First-principles data

Mg6SnBi2 in Immm
functional: r²SCAN+rVV10
number of electrons in occupied 6p states per Bi atom: 4.8
band center ε_6p − E_F of occupied Bi states: -3.65 eV

TaNiS3 in P21/m
functional: r²SCAN+rVV10
DOS(E_F) (with SOC): 0.43 per eV per atom
cohesive energy per atom with spin-orbit coupling (SOC): 5.23 eV atom⁻¹

Sc4Ru2PtIn in R-3m
functional: DFT-r2SCAN
average Bader volume of Sc: 10.5 Å³
average Bader volume of Ru: 25.3 Å³
average Bader volume of Pt: 26.4 Å³
average Bader volume of In: 24.0 Å³

Ba2Au3Zn4Al in P-4m2
functional: DFT-r2SCAN
magnitude of e²qQ/h at the Al site: 6.83 MHz
highest ν_NQR(Al): 2.05 MHz

C14H10BrN3O3S in P-1
functional: r²SCAN+rVV10
number of electrons in occupied 2p states per C atom: 2.7
carbon 2p band centre (filled states only, valence band top at zero): -5.27 eV
number of electrons in occupied 1s states per H atom: 0.6
hydrogen 1s band centre (filled states only, valence band top at zero): -6.52 eV
number of electrons in occupied 2p states per O atom: 4.4
oxygen 2p band centre (filled states only, valence band top at zero): -3.96 eV

Mn6FeSnN2 in P4/mmm, 119Sn Mössbauer parameters
functional: DFT-r2SCAN
Sn isomer shift relative to CaSnO3 or SnO2: 1.81 mm/s
QS(Sn): -0.50 mm/s
V_zz at the Sn nucleus: 6.05 ×10²¹ V/m²
EFG asymmetry parameter η at the Sn site: 0.00

ZrTaP in Pnma
functional: DFT-r2SCAN
product of resistivity and electron mean free path along the least favourable axis: 23.2 ×10⁻¹⁶ Ω m²

Hf3Zr2TaN6 in C2/m
functional: DFT-r2SCAN
real permittivity ε′ at 633 nm: -19
Im(ε) at 633 nm: 4.7

LiYbPd2Sn4 in Amm2
functional: DFT-r2SCAN
computed E_gap: 0.00 eV

CdNiF6 in R-3
functional: r²SCAN+U
cell volume per atom: 12.2 Å³ per atom

LaZn2Al in Cmcm
functional: DFT-r2SCAN
elastic modulus c44: 38.3 GPa
elastic modulus c55: 52.7 GPa
elastic modulus c66: 44.4 GPa

Cs2BrClF8 in Immm
functional: DFT-r2SCAN
a-axis hole effective mass: 5.3 m0
hole effective mass along b: 10 m0
hole effective mass along the c axis: 50 m0